Simulation summary

r²SCAN+D3(BJ) gives orthorhombic Ta₆Te₃S (Amm2) a density of states within about 0.4 eV of the Fermi level of 0.561 states/eV per atom and an energy of mixing from Ta3Te2 and Ta3S2 in the I4/mmm structure of 11.43 meV/atom.
MACE-MPA-0 (machine-learned potential) gives Sn substituting for As (site 2 of 2) in trigonal In₃N₂As (P3m1) (1 in 6) a substitution energy of 1.10 eV.
r2SCAN predicts that tetragonal Ca₂Pt₃CuGa₄ (P-4m2) has a lattice constant a of 4.248 Å and a lattice constant c of 10.28 Å.
r2SCAN predicts that Sn substituting for Al in hexagonal Hf₂PdAl₃ (P6₃/mmc) (1 in 18) has a density of states within about 0.4 eV of the Fermi level of 0.722 states/eV per atom.
LDA predicts that neutral Mg on the Cu site (site 4 of 4) in monoclinic Mg₃YCu₈ (Cm) (36-atom cell) has a density of states within about 0.4 eV of the Fermi level of 0.447 states/eV per atom.
r2SCAN predicts that the (11-20) face of rhombohedral MgHf₂C (R-3m) (4.9 Å film) has a mean distance to the nearest neighbour of 2.390 Å, a distance between the film's outermost nuclei of 3.088 Å and a shortest distance between two atoms of 2.122 Å.
optB88-vdW predicts that Y6Sb2As3Te (P-1) has a density of states within about 0.4 eV of the Fermi level of 0.221 states/eV per atom.
HSE06 predicts that a neutral O vacancy (3-fold site) in Ca2MnSbO6 (C2/m) (40-atom cell) (remark: not the ground state) has a mean outward shift of the defect site's first shell of neighbours of 0.012 Å and a largest shift of a host atom of 0.179 Å.